Computed values

Formula; Case; Functional; Remark; Result
amorphous In-Ga oxide (In:Ga = 1:5); "O atom (bonded to 2 In and 1 Ga; to 1 In and 2 Ga without the defect; 3.42 Å from the defect) at an O vacancy (charge 0; the missing O was bonded to 3 Ga; nearest metals Ga at 1.5 Å, Ga at 1.5 Å, Ga at 3.4 Å, Ga at 3.7 Å and Ga at 3.7 Å)"; r2SCAN; "not checked against measurements; a learned potential made the glass; includes a lasting rearrangement of the glass; with the core hole its sign may differ"; "initial-state O 1s core-level binding energy shift relative to the O average in the defect-free film -0.33 eV; change in the atom's initial-state O 1s binding energy on introducing the defect -0.77 eV"
amorphous multicomponent oxide with In, Ga and Zn cations in a mole ratio of 3:2:1; "O atom (neighbours Ga at 1.83 Å (which has 4 O), In at 2.06 Å (5 O), In at 2.25 Å (6 O); H at 2.07 Å; 2.07 Å from the defect) at an O vacancy holding one H (charge -1; as H on metal; the missing O was bonded to 2 In and 2 Ga; nearest metals Ga at 1.6 Å, Ga at 1.7 Å, In at 2.5 Å, In at 2.9 Å and In at 3.5 Å)"; r2SCAN; "not checked against measurements; a learned potential made the glass; metals trap two of the electrons, and in HSE06 such forms are almost never as stable as charge +1; includes a lasting rearrangement of the glass; without the cell's charged background, about 0.2 eV higher per unit of positive charge; with the core hole its sign may differ"; "initial-state O 1s core-level binding energy shift relative to the O average in the defect-free film 0.08 eV; change in the atom's initial-state O 1s binding energy on introducing the defect 0.62 eV"
amorphous InGaZnO₄ generated with a cooling rate of 3 K/ps; "O atom (bonded to 2 In and 1 Ga; 3.73 Å from the defect) at an O vacancy (charge +2; the missing O was bonded to 1 Ga and 2 Zn; nearest metals Zn at 2.2 Å, Ga at 2.7 Å, Zn at 2.8 Å, Zn at 3.0 Å and Ga at 3.5 Å)"; r2SCAN; "not checked against measurements; a learned potential made the glass; includes a lasting rearrangement of the glass; without the cell's charged background, about 0.2 eV higher per unit of positive charge; with the core hole its sign may differ"; "initial-state O 1s core-level binding energy shift relative to the O average in the defect-free film 0.11 eV; change in the atom's initial-state O 1s binding energy on introducing the defect 0.07 eV"
amorphous In-Ga-Zn oxide (In:Ga:Zn = 5:1:6); "O atom (bonded to 1 In, 1 Ga and 1 Zn; 1.85 Å from the defect) at interstitial H (charge +1; as a hydroxyl; nearest metals Ga at 2.6 Å, In at 2.7 Å, In at 2.8 Å, In at 2.9 Å and Zn at 3.3 Å)"; r2SCAN; "not checked against measurements; a learned potential made the glass; without the cell's charged background, about 0.2 eV higher per unit of positive charge; with the core hole its sign may differ"; "initial-state O 1s core-level binding energy shift relative to the O average in the defect-free film 0.00 eV; change in the atom's initial-state O 1s binding energy on introducing the defect 0.29 eV"
amorphous multicomponent oxide with In, Ga and Zn cations in a mole ratio of 1:1:4; "O atom (bonded to 1 Ga and 3 Zn; 2.43 Å from the defect) at an O vacancy with one H 4.2 Å away (charge -1; as H on metal; the missing O was bonded to 1 In and 3 Zn; the metals nearest to the vacant site are Ga at 1.5 Å, In at 1.8 Å, Zn at 2.5 Å, Zn at 2.6 Å and Zn at 3.3 Å)"; r2SCAN; "not checked against measurements; a learned potential made the glass; metals trap two of the electrons, and in HSE06 such forms are almost never as stable as charge +1; without the cell's charged background, about 0.2 eV higher per unit of positive charge; with the core hole its sign may differ"; "initial-state O 1s core-level binding energy shift relative to the O average in the defect-free film 0.50 eV; change in the atom's initial-state O 1s binding energy on introducing the defect 0.07 eV"
amorphous In-Ga-Zn oxide (In:Ga:Zn = 5:1:3); "O atom (bonded to 3 In and 1 Zn; 2.96 Å from the defect) at interstitial H (charge -1; as a hydroxyl; nearest metals Zn at 2.4 Å, Zn at 2.5 Å, In at 2.7 Å, In at 3.0 Å and Zn at 3.1 Å)"; r2SCAN; "not checked against measurements; a learned potential made the glass; it may ionize in a larger cell; metals trap two of the electrons, and in HSE06 such forms are almost never as stable as charge +1; without the cell's charged background, about 0.2 eV higher per unit of positive charge; with the core hole its sign may differ"; "initial-state O 1s core-level binding energy shift relative to the O average in the defect-free film -0.14 eV; change in the atom's initial-state O 1s binding energy on introducing the defect -0.13 eV"
Ga-Zn-O in the amorphous phase (Ga:Zn at. ratio 5:1); "O atom (of a hydroxyl; neighbours Ga at 1.92 Å (which has 4 O), Ga at 2.17 Å (5 O); H at 0.974 Å; 0.97 Å from the defect) at interstitial H (charge -1; as a hydroxyl; nearest metals Ga at 2.5 Å, Ga at 2.8 Å, Ga at 2.8 Å, Ga at 2.8 Å and Zn at 3.2 Å)"; r2SCAN; "not checked against measurements; a learned potential made the glass; metals trap two of the electrons; without the cell's charged background, about 0.2 eV higher per unit of positive charge; with the core hole its sign may differ"; "initial-state O 1s core-level binding energy shift relative to the O average in the defect-free film 0.48 eV; change in the atom's initial-state O 1s binding energy on introducing the defect 0.79 eV"
Ga-Zn-O in the amorphous phase (Ga:Zn at. ratio 1:1); O atom (neighbours Ga at 1.79 Å (which has 4 O), Ga at 1.81 Å (5 O), Zn at 2.03 Å (4 O)), quenched sample no. 3, free of defects; r2SCAN; "not checked against measurements; a learned potential made the glass"; initial-state O 1s core-level binding energy shift relative to the O average in the defect-free film -0.81 eV
amorphous multicomponent oxide with In, Ga and Zn cations in a mole ratio of 1:3:2; "O atom (bonded to 1 In, 2 Ga and 1 Zn; 2.68 Å from the defect) at interstitial H (charge -1; as a hydroxyl; nearest metals Ga at 2.4 Å, Zn at 2.5 Å, In at 2.6 Å, Zn at 2.8 Å and Zn at 2.8 Å)"; r2SCAN; "not checked against measurements; a learned potential made the glass; metals trap two of the electrons, and in HSE06 such forms are almost never as stable as charge +1; without the cell's charged background, about 0.2 eV higher per unit of positive charge; with the core hole its sign may differ"; "initial-state O 1s core-level binding energy shift relative to the O average in the defect-free film -0.45 eV; change in the atom's initial-state O 1s binding energy on introducing the defect -0.04 eV"
amorphous In-Ga-Zn oxide (In:Ga:Zn = 1:1:2); "O atom (bonded to 1 Ga and 3 Zn; 3.10 Å from the defect) at interstitial H (charge -1; as a hydroxyl; nearest metals Zn at 2.5 Å, Zn at 2.5 Å, Zn at 2.7 Å, Ga at 2.8 Å and In at 3.1 Å)"; r2SCAN; "not checked against measurements; a learned potential made the glass; it may ionize in a larger cell; metals trap two of the electrons, and in HSE06 such forms are almost never as stable as charge +1; includes a lasting rearrangement of the glass; without the cell's charged background, about 0.2 eV higher per unit of positive charge; with the core hole its sign may differ"; "initial-state O 1s core-level binding energy shift relative to the O average in the defect-free film -0.26 eV; change in the atom's initial-state O 1s binding energy on introducing the defect -0.71 eV"
amorphous multicomponent oxide with In, Ga and Zn cations in a mole ratio of 1:3:6; "O atom (bonded to 1 Ga and 2 Zn; 3.80 Å from the defect) at interstitial H (charge -1; as a hydroxyl; nearest metals Zn at 2.5 Å, Zn at 2.6 Å, In at 2.7 Å, In at 2.8 Å and In at 3.1 Å)"; r2SCAN; "not checked against measurements; a learned potential made the glass; metals trap two of the electrons, and in HSE06 such forms are almost never as stable as charge +1; without the cell's charged background, about 0.2 eV higher per unit of positive charge; with the core hole its sign may differ"; "initial-state O 1s core-level binding energy shift relative to the O average in the defect-free film 0.08 eV; change in the atom's initial-state O 1s binding energy on introducing the defect 0.10 eV"
amorphous-phase Ga₂O₃; "O atom (bonded to 3 Ga; 3.27 Å from the defect) at an O vacancy holding one H (charge +1; as H on metal; the missing O was bonded to 3 Ga; nearest metals Ga at 1.8 Å, Ga at 2.1 Å, Ga at 2.4 Å, Ga at 3.2 Å and Ga at 3.5 Å)"; r2SCAN; "not checked against measurements; a learned potential made the glass; without the cell's charged background, about 0.2 eV higher per unit of positive charge; with the core hole its sign may differ"; "initial-state O 1s core-level binding energy shift relative to the O average in the defect-free film 0.58 eV; change in the atom's initial-state O 1s binding energy on introducing the defect -0.06 eV"
amorphous multicomponent oxide with In, Ga and Zn cations in a mole ratio of 1:2:1; "O atom (bonded to 1 In and 2 Ga; 3.88 Å from the defect) at interstitial H (charge -1; as H on metal; nearest metals Zn at 1.6 Å, Zn at 1.8 Å, Zn at 2.9 Å, In at 3.3 Å and Ga at 3.5 Å)"; r2SCAN; "not checked against measurements; a learned potential made the glass; usually not the lowest form at this charge; includes a lasting rearrangement of the glass; without the cell's charged background, about 0.2 eV higher per unit of positive charge; with the core hole its sign may differ"; "initial-state O 1s core-level binding energy shift relative to the O average in the defect-free film 0.18 eV; change in the atom's initial-state O 1s binding energy on introducing the defect 0.06 eV"
amorphous multicomponent oxide with In, Ga and Zn cations in a mole ratio of 4:1:1; "O atom (bonded to 3 In; 3.67 Å from the defect) at interstitial H (charge -1; as H on metal; nearest metals Zn at 1.6 Å, In at 2.4 Å, Ga at 2.9 Å, In at 3.0 Å and In at 3.0 Å)"; r2SCAN; "not checked against measurements; a learned potential made the glass; usually not the lowest form at this charge; without the cell's charged background, about 0.2 eV higher per unit of positive charge; with the core hole its sign may differ"; "initial-state O 1s core-level binding energy shift relative to the O average in the defect-free film -0.23 eV; change in the atom's initial-state O 1s binding energy on introducing the defect 0.02 eV"
In-Zn-O in the amorphous phase (In:Zn at. ratio 5:1); "O atom (bonded to 4 In; 3.99 Å from the defect) at an O vacancy holding one H (charge -1; as H on metal; the missing O was bonded to 3 In; nearest metals In at 1.9 Å, In at 2.0 Å, In at 3.4 Å, In at 3.5 Å and Zn at 3.5 Å)"; r2SCAN; "not checked against measurements; a learned potential made the glass; it may ionize in a larger cell; metals trap two of the electrons, and in HSE06 such forms are almost never as stable as charge +1; without the cell's charged background, about 0.2 eV higher per unit of positive charge; with the core hole its sign may differ"; "initial-state O 1s core-level binding energy shift relative to the O average in the defect-free film 0.02 eV; change in the atom's initial-state O 1s binding energy on introducing the defect -0.08 eV"
amorphous In-Ga-Zn oxide (In:Ga:Zn = 2:1:2); "O atom (bonded to 3 In; 2.59 Å from the defect) at an O vacancy holding two H (charge 0; as two H on metals; the missing O was bonded to 3 In and 1 Zn; nearest metals In at 2.0 Å, Zn at 2.1 Å, In at 2.2 Å, In at 2.3 Å and Zn at 3.6 Å)"; r2SCAN; "not checked against measurements; a learned potential made the glass; with the core hole its sign may differ"; "initial-state O 1s core-level binding energy shift relative to the O average in the defect-free film -0.33 eV; change in the atom's initial-state O 1s binding energy on introducing the defect 0.25 eV"
amorphous multicomponent oxide with In, Ga and Zn cations in a mole ratio of 3:1:1; "O atom (bonded to 3 In and 1 Zn; 3.26 Å from the defect) at an O vacancy with one H 2.8 Å away (charge -1; as H on metal; the missing O was bonded to 3 In; the metals nearest to the vacant site are In at 1.6 Å, In at 1.8 Å, In at 2.3 Å, In at 3.2 Å and Ga at 3.6 Å)"; r2SCAN; "not checked against measurements; a learned potential made the glass; it may ionize in a larger cell; metals trap two of the electrons, and in HSE06 such forms are almost never as stable as charge +1; without the cell's charged background, about 0.2 eV higher per unit of positive charge; with the core hole its sign may differ"; "initial-state O 1s core-level binding energy shift relative to the O average in the defect-free film -0.17 eV; change in the atom's initial-state O 1s binding energy on introducing the defect 0.16 eV"
amorphous In-Zn oxide (In:Zn = 1:2); "O atom (bonded to 2 In and 2 Zn; 3.46 Å from the defect) at an O vacancy (charge +2; the missing O was bonded to 5 Zn; nearest metals Zn at 2.0 Å, Zn at 2.1 Å, Zn at 2.1 Å, Zn at 2.5 Å and Zn at 2.5 Å)"; r2SCAN; "not checked against measurements; a learned potential made the glass; includes a lasting rearrangement of the glass; without the cell's charged background, about 0.2 eV higher per unit of positive charge; with the core hole its sign may differ"; "initial-state O 1s core-level binding energy shift relative to the O average in the defect-free film -0.39 eV; change in the atom's initial-state O 1s binding energy on introducing the defect -0.51 eV"
Ga-Zn-O in the amorphous phase (Ga:Zn at. ratio 2:1); "O atom (bonded to 2 Ga and 1 Zn; 3.64 Å from the defect) at an O vacancy holding one H (charge +1; as H on metal; the missing O was bonded to 2 Ga and 1 Zn; nearest metals Ga at 1.8 Å, Zn at 2.1 Å, Ga at 2.7 Å, Ga at 3.6 Å and Ga at 3.6 Å)"; r2SCAN; "not checked against measurements; a learned potential made the glass; without the cell's charged background, about 0.2 eV higher per unit of positive charge; with the core hole its sign may differ"; "initial-state O 1s core-level binding energy shift relative to the O average in the defect-free film 0.28 eV; change in the atom's initial-state O 1s binding energy on introducing the defect 0.01 eV"
In-Ga-O in the amorphous phase (In:Ga at. ratio 1:2); "O atom (bonded to 2 In and 1 Ga; 3.54 Å from the defect) at interstitial H (charge +1; as a hydroxyl; nearest metals Ga at 2.3 Å, Ga at 2.7 Å, In at 2.7 Å, Ga at 2.8 Å and Ga at 2.9 Å)"; r2SCAN; "not checked against measurements; a learned potential made the glass; includes a lasting rearrangement of the glass; without the cell's charged background, about 0.2 eV higher per unit of positive charge; with the core hole its sign may differ"; "initial-state O 1s core-level binding energy shift relative to the O average in the defect-free film 0.08 eV; change in the atom's initial-state O 1s binding energy on introducing the defect 0.20 eV"
amorphous In-Ga-Zn oxide (In:Ga:Zn = 2:3:1); "O atom (bonded to 2 In and 1 Ga; 3.32 Å from the defect) at an O vacancy holding one H (charge -1; as H on metal; the missing O was bonded to 2 In and 1 Ga; nearest metals In at 1.6 Å, Ga at 2.4 Å, In at 2.4 Å, Ga at 2.8 Å and Zn at 3.1 Å)"; r2SCAN; "not checked against measurements; a learned potential made the glass; metals trap two of the electrons, and in HSE06 such forms are almost never as stable as charge +1; without the cell's charged background, about 0.2 eV higher per unit of positive charge; with the core hole its sign may differ"; "initial-state O 1s core-level binding energy shift relative to the O average in the defect-free film -0.60 eV; change in the atom's initial-state O 1s binding energy on introducing the defect -0.34 eV"
amorphous-phase In₂O₃; "O atom (bonded to 4 In; 3.68 Å from the defect) at interstitial H (charge -1; as a hydroxyl; nearest metals In at 2.6 Å, In at 2.7 Å, In at 2.7 Å, In at 2.7 Å and In at 2.9 Å)"; r2SCAN; "not checked against measurements; a learned potential made the glass; it may ionize in a larger cell; metals trap two of the electrons, and in HSE06 such forms are almost never as stable as charge +1; without the cell's charged background, about 0.2 eV higher per unit of positive charge; with the core hole its sign may differ"; "initial-state O 1s core-level binding energy shift relative to the O average in the defect-free film 0.03 eV; change in the atom's initial-state O 1s binding energy on introducing the defect -0.24 eV"
amorphous In-Zn oxide (In:Zn = 2:1); "O atom (bonded to 3 In and 1 Zn; 3.60 Å from the defect) at interstitial H (charge +1; as a hydroxyl; nearest metals Zn at 2.5 Å, In at 2.6 Å, In at 2.6 Å, Zn at 2.7 Å and In at 2.8 Å)"; r2SCAN; "not checked against measurements; a learned potential made the glass; without the cell's charged background, about 0.2 eV higher per unit of positive charge; with the core hole its sign may differ"; "initial-state O 1s core-level binding energy shift relative to the O average in the defect-free film 0.10 eV; change in the atom's initial-state O 1s binding energy on introducing the defect 0.09 eV"
Ga-Zn-O in the amorphous phase (Ga:Zn at. ratio 1:2); "O atom (bonded to 2 Ga and 1 Zn; 3.92 Å from the defect) at an O vacancy holding one H (charge +1; as H on metal; the missing O was bonded to 1 Ga and 2 Zn; nearest metals Ga at 1.7 Å, Zn at 2.0 Å, Zn at 2.1 Å, Ga at 3.0 Å and Zn at 3.4 Å)"; r2SCAN; "not checked against measurements; a learned potential made the glass; without the cell's charged background, about 0.2 eV higher per unit of positive charge; with the core hole its sign may differ"; "initial-state O 1s core-level binding energy shift relative to the O average in the defect-free film 0.07 eV; change in the atom's initial-state O 1s binding energy on introducing the defect 0.01 eV"